Simulation summary

t-Hf0.5Zr0.5O2 (101) slab in vacuum (P42/nmc, 6 cation layers), indexed on the 3.6 × 3.6 × 5.2 Å cell, Hf and Zr in alternate planes, clean, 1 Be-for-Hf substitution and 1 O vacancy per surface cell of 45 Å², dopants in the middle layers by r²SCAN on r²SCAN+rVV10 geometries (remark: not checked against measurements; the doped film is only metastable; includes a rearrangement of a face) -> Be incorporation energy per Be (wurtzite BeO in, monoclinic HfO2 out) 2.347 eV per Be, absolute value of the change in the vacuum potential jump on dopant incorporation 0.35 eV